Computed values

r²SCAN+rVV10 shifted to the HSE06 gap run on rhombohedral InK₂CsCl₆ (R3) finished: refractive index perpendicular to the c axis at 589 nm = 1.63, refractive index nc at 589 nm = 1.62
r²SCAN+rVV10 run on orthorhombic Sn₄CaTe₅ (Immm) finished: Ca-site Vzz = -0.187 ×10²¹ V/m², asymmetry parameter of the electric field gradient at Ca = 0.48, size of the Ca NMR quadrupolar coupling CQ = 0.185 MHz, position of the highest-frequency peak in the calcium NQR spectrum = 0.039 MHz